B2GP-PLYP-D3(BJ)//ωB97X-D3(BJ) gives electron-impact ion-pair formation from gas-phase IrOI2 giving IrOI⁺ and I⁻ (remark: not checked against measurements; a ground state's spin is unsure) a thermochemical threshold energy at 0 K of 8.90 eV. unimolecular rate theory on ωB97M-V//PBE0-D3(BJ) predicts that gaseous SiH3F (10 Pa in 100 Pa of N2) (remark: this method missed its lab check on main-group rates) has a log10 of the total one-step unimolecular decomposition rate in s⁻¹ (100 °C) of -25.8, a log10 of the total one-step unimolecular decomposition rate in s⁻¹ (200 °C) of -17.7, a log10 of the total one-step unimolecular decomposition rate in s⁻¹ (300 °C) of -12.5, a log10 of the total one-step unimolecular decomposition rate in s⁻¹ (400 °C) of -8.8 and a temperature at which the total one-step unimolecular decomposition rate reaches 0.01 s⁻¹ of 745 °C. PBEsol + Kubo-Greenwood gives randomly placed Si atoms on Co sites in Co [P63/mmc] (6.2 per 100 lattice sites, begun with parallel moments, atoms at rest, averaged over directions) (remark: not checked against measurements) a residual resistivity of one spin channel alone (spin parallel to the starting moments) of 29 μΩ cm and a residual resistivity of one spin channel alone (spin antiparallel to the starting moments) of 130 μΩ cm. HSE06 on r2SCAN geometries gives an O atom (bonded to 3 Ga; 2.86 Å from the defect) (the higher in coupling of 2 such) at interstitial H (charge +1; as a hydroxyl; nearest metals Ga at 2.4 Å, Ga at 2.6 Å, Ga at 2.6 Å, Ga at 2.8 Å and Ga at 3.4 Å) in gallium zinc oxide (amorphous, 5 Ga per 1 Zn) (remark: such values missed their lab check; a learned potential made the glass; includes a lasting rearrangement of the glass) a quadrupole coupling C_Q of ¹⁷O of 6.43 MHz.